DFT results

| Formula | Space group | Theory | Volume per atom [Å³ per atom] |
|---|---|---|---|
| CdHg4Se4Te | No. 119 | Stillinger-Weber (force field) | 29.1 |
| ScAgSe2 (scandium silver selenide) | No. 164 | DFT (PBEsol) | 20.8 |